Simulation summary

Q: What does r²SCAN+rVV10 with HSE06 band edges give for cubic Ag(111) on top of cubic MnS(100) (remark: this method failed a lab check: a barrier's change between two metals on one substrate)?
A: The ΦBn is 1.40 eV and the ΦBp is 1.42 eV.

Task: estimate the r²SCAN with HSE06 band edges result for Au3Cu/GaN(0001) (remark: this method failed its lab check).
Answer: ΦBn 0.92 eV and ΦBp 2.23 eV

Task: estimate the r²SCAN+rVV10 with HSE06 band edges result for R-3m SrSn2As2(0001) on P63/m Ba4Ta2O9(0001) (remark: this method failed a lab check: a barrier's change between two metals on one substrate).
Answer: ΦBn 4.44 eV and ΦBp 1.16 eV

Task: estimate the r²SCAN with HSE06 band edges result for ZrSi/Ga2AsSb(001) (remark: this method failed a lab check: a barrier's change between two contacts on one III–V crystal; this method failed a lab check: a barrier's change between two nitrides or other such compounds on Si or Ge).
Answer: ΦBn 0.09 eV and ΦBp 0.32 eV

Q: What does r²SCAN with HSE06 band edges give for V3Ge/CdSe(0001) (remark: this method failed its lab check)?
A: The ΦBn is -0.59 eV and the ΦBp is 2.01 eV.

Q: What does r²SCAN with HSE06 band edges give for Al/4H-SiC(000-1) (remark: this method failed its lab check)?
A: The ΦBn is 2.11 eV and the ΦBp is 1.03 eV.
When Al on SiC is measured, the Schottky barrier for electrons is 1.3 eV (300 K, n-type; average where reported values spread). When Al on SiC (6H) is measured, the Schottky barrier for holes is 1.71 eV (p-type, I-V).

Q: What does r²SCAN+rVV10 with HSE06 band edges give for tetragonal Co2B(110) on top of monoclinic HfO2(11-1) (remark: this method failed a lab check: a barrier's change between two metals on one substrate)?
A: The ΦBn is 1.79 eV and the ΦBp is 3.87 eV.

Task: estimate the r²SCAN+rVV10 with HSE06 band edges result for hexagonal ScB2(0001) on top of hexagonal CdSe(10-10) (remark: this method failed a lab check: a barrier's change between two metals on one substrate).
Answer: ΦBn -0.37 eV and ΦBp 1.83 eV

Task: estimate the r²SCAN+rVV10 with HSE06 band edges result for P42/mnm IrO2(101) on F-43m InP(110) (remark: this method failed a lab check: a barrier's change between two metals on one substrate).
Answer: ΦBn 0.44 eV and ΦBp 0.94 eV

Task: estimate the r²SCAN+rVV10 with HSE06 band edges result for tetragonal Ba2Nb5O9(001) on top of orthorhombic InPO4(112) (remark: this method failed a lab check: a barrier's change between two metals on one substrate).
Answer: ΦBn 0.16 eV and ΦBp 4.36 eV

Q: What does r²SCAN with hybrid band edges give for Ge covered by amorphous Zr0.7Si0.3O1.22N0.52 (remark: a learned potential made the glass; this method failed its lab check)?
A: The CBO (barrier for electrons) is 2.101 eV and the VBO (barrier for holes) is 1.594 eV.

Q: What does r²SCAN+rVV10 with HSE06 band edges give for the ZrSiTe/ML PtS2 junction (remark: this method failed a lab check: a barrier's change between two contacts, against spectra)?
A: The ΦBn is 0.821 eV and the ΦBp is 1.829 eV.

Q: What does r²SCAN with HSE06 band edges give for RhSi on Si(111), with segregated P (remark: this method failed its lab check)?
A: The ΦBn is 0.29 eV and the ΦBp is 0.83 eV.

Q: What does r²SCAN with HSE06 band edges give for Rh2Sn/N-terminated diamond(100) (remark: this method failed its lab check)?
A: The ΦBn is 3.48 eV and the ΦBp is 1.82 eV.

Task: estimate the r²SCAN+rVV10 with HSE06 band edges result for monolayer GeS on Ti(10-10) (remark: the sheet didn't stay whole; this method failed a lab check: a barrier's change between two contacts, against spectra).
Answer: ΦBn 0.973 eV and ΦBp 1.427 eV

Task: estimate the r²SCAN+rVV10 with HSE06 band edges result for cubic Cr(111) on top of hexagonal CdS(0001)A (remark: this method failed a lab check: a barrier's change between two metals on one substrate).
Answer: ΦBn -0.24 eV and ΦBp 2.43 eV

Q: What does r²SCAN give for Sn in place of Si at the interface of NiSi2(110) on Si(110) (1.59×10¹⁴ per cm²) (remark: an idealized interface; this method failed its lab check)?
A: The Schottky barrier height for electrons, φBn is 0.28 eV and the Schottky barrier height for holes is 0.50 eV.

Task: estimate the r²SCAN with HSE06 band edges result for MnSi/Si(110), with Se segregation (remark: this method failed its lab check).
Answer: ΦBn 0.25 eV and ΦBp 0.87 eV

Task: estimate the r²SCAN with HSE06 band edges result for ZrGe/GaSb(100) (remark: this method failed its lab check).
Answer: ΦBn 0.34 eV and ΦBp 0.19 eV

Q: What does r²SCAN with HSE06 band edges give for Mg2Er/4H-SiC(0001) (remark: this method failed its lab check; 4f levels left out)?
A: The ΦBn is 2.16 eV and the ΦBp is 0.98 eV.

Q: What does r²SCAN with HSE06 band edges give for VP on O-terminated diamond(111) (remark: this method failed its lab check)?
A: The ΦBn is 3.34 eV and the ΦBp is 1.96 eV.

Q: What does HSE give for Se substituting for Ge or Si at the NiSi0.5Ge0.5(010)/Si0.5Ge0.5(001) interface (incorporated dose: 1.62x10^14 at/cm2) (remark: a nearly equal site gives another shift; an idealized interface; the same calculation in r2SCAN failed its lab check)?
A: The Schottky barrier height for electrons, φBn is 0.68 eV and the Schottky barrier height for holes is 0.24 eV.

Q: What does r²SCAN with HSE06 band edges give for Tl on InAlAs2(110) (remark: this method failed a lab check: a barrier's change between two contacts on one III–V crystal; this method failed a lab check: a barrier's change between two nitrides or other such compounds on Si or Ge)?
A: The ΦBn is 0.68 eV and the ΦBp is 0.68 eV.

Task: estimate the r²SCAN+rVV10 with HSE06 band edges result for the RuAl(110)/ML SnSe junction (remark: the sheet didn't stay whole; this method failed a lab check: a barrier's change between two contacts, against spectra).
Answer: ΦBn 0.638 eV and ΦBp 0.907 eV